- Ruddlesden-Popper Sr4Ti3O10 with 1 Sn for Ti in 2 formula units, stress-free, space group C2/m, the ideal Ruddlesden-Popper cell's axes a ≤ b: DFT (LDA) (remark: the same calculation in r2SCAN+rVV10 missed its lab check) a-axis soft-mode frequency 128 cm^-1, soft-mode frequency along the b axis 126 cm^-1, soft-mode frequency ωs in the c direction 145 cm^-1, ratio of the soft-mode dielectric strength to the ionic permittivity along a 0.49, soft-mode dielectric strength normalised to the sum over all polar phonons (E ∥ b) 0.47, soft-mode fraction of the ionic dielectric constant along c 0.15
- dissociative electron attachment to gas-phase HCO yielding O⁻ and CH: ωB97M-V//ωB97X-D3(BJ) (remark: not checked against measurements) reaction threshold energy from thermochemistry at 0 K 6.82 eV
- amorphous HfO2 with 6.7 OH/nm², tetrakis(dimethylamido)hafnium adsorbed on a full inhibitor layer of hexamethyldisilazane (bound by SiMe3(NHSiMe3) + H* → SiC3H9* + SiC3H11N; 2.5 per nm²), less one molecule per cell,, 1.19 nm² cell, gas at 10 Pa: transition-state theory on HSE06-D3(BJ)//r2SCAN+rVV10 (remark: not checked against measurements; one patch of a glass that a learned potential made; with estimated vibrations) base-10 logarithm of the equilibrium fractional coverage of the intact adsorbate at 250 °C, without reactions -4.3
- HiPr-amd adsorbed on Si-terminated CoSi2(111), HiPr-amd: N,N'-diisopropylacetamidine: rev-vdW-DF2 (remark: this method missed its lab check) E_ads (negative if bound) -1.57 eV, reaction energy to form it from the gases CH4, NH3 and H2 5.13 eV
- amorphous In-Ga-Zn oxide (In:Ga:Zn = 3:1:1), O atom (bonded to 2 In, 1 Ga and 1 Zn at 1.90 to 2.35 Å), defect-free, quenched sample 2: LAK on r2SCAN geometries (remark: such values missed their lab check; a learned potential made the glass) nuclear quadrupole coupling constant C_Q of ¹⁷O 2.37 MHz
- Ruddlesden-Popper phase Sr3Ti2O7, (001) film clamped to the lattice of SrVO3, space group Ccce, the ideal Ruddlesden-Popper cell's axes a ≤ b, single domain at 0 K and fixed strain: DFT (LDA) (remark: the same calculation in r2SCAN+rVV10 missed its lab check) effective dielectric constant perpendicular to the film plane over a ±1 MV/cm field range 31.6, out-of-plane ΔP at 1 MV/cm 2.71 μC cm⁻², dielectric energy storage density under a field of 1 MV/cm perpendicular to the film 1.36 J/cm³
- clean IrO2(110), etch step CHF3(g) → CHF (on 1 O) + 2 F (each on 1 Ir) (CHF3 breaking its C-F bond), 1.20 nm² cell: rev-vdW-DF2//r2SCAN+rVV10 (remark: not checked against measurements; a lower path may exist; a structure isn't fully relaxed; its electronic state is in doubt) activation energy of the reverse reaction 2.76 eV
- gaseous RhCp(CO)(PF3)⁺, doublet, cation of: carbonyl(cyclopentadienyl)(trifluorophosphine)rhodium: ωB97X-D3(BJ) ZPE 2.860 eV